Calculated properties

Hf2CuPd (space group Fm-3m) / LDA / mean atomic volume: 16.4 Å³ per atom
Mg₂ZnO₃ (space group I4/mmm), +1.2% [110] uniaxial strain / PBEsol / mean atomic volume: 9.5 Å³ per atom